First-principles data

formula	symmetry	case	theory	remark	me* [m0]
InGa3Se4	P2/m, monoclinic	nanosheet, number of layers: 1	HSE06+D3	-	0.17
Al2B4SbPAs4	Cm, monoclinic	-	SCAN+rVV10	doubtful	0.34
Mg3HfTiMnN6	C2, monoclinic	-	WC	doubtful	0.44
Ca2TiSiSe2O12	C2, monoclinic	-	r2SCAN	-	0.82
BaPtO3	C2/m, monoclinic	-	PBEsol	-	0.97
MgTiO3 perovskite	Pnma, orthorhombic	-	r2SCAN	-	0.98
In7GaAl2P6As4	C2, monoclinic	-	r2SCAN	-	0.08
ZnGa4As4S	R3m, rhombohedral	-	optB86b-vdW	-	0.04
Li4H16AsP3C4O12	P1, triclinic	-	rVV10	doubtful: the cell isn't fully relaxed	0.71
CsTl2NbTe3Se	Cm, monoclinic	-	PBEsol	doubtful	1.09
gamma-InSe	R3m	sheet, 2 layers	HSE06+D3	-	0.17
GeBiSbSe4	Pm, monoclinic	-	rev-vdW-DF2	doubtful: the gap is so narrow that the bands may be inverted	0.18
TlHCl2	P21/m, monoclinic	-	LDA	-	0.51
Zr2Pt3Se10	C2/m, monoclinic	nanosheet, number of layers: 1	r²SCAN+D3(BJ)	doubtful	0.45
AgCd2GaSe4	I-42m, tetragonal	-	r2SCAN	-	0.10
MgGa2GeN4	I-42m, tetragonal	-	PBEsol	-	0.19
Mg4In2AsPN8	Pm, monoclinic	-	r²SCAN+D4	-	0.25
Al6As5N	P31m	-	PBEsol	-	0.13
CuIn2Se3Cl	Cm, monoclinic	-	TM	-	0.14
KRbSn2O3	R-3m, rhombohedral	-	PBEsol	-	0.27
Ca2HgI4	R-3m, rhombohedral	nanosheet, 2 ML	LDA	-	0.50
Cs2N3Br	P4/mbm, tetragonal	-	r2SCAN	-	0.71
WMoSe2Te2	Cm, monoclinic	nanosheet, number of layers: 1	optB88-vdW	-	0.50
MnAlSi	I4mm, tetragonal	-	rVV10	doubtful	1.00